First-principles data

## Si: the Si(001) surface with 2 F and 2 O added, structure 44c237
r2SCAN results
energy referenced to the starting point: -2.13 eV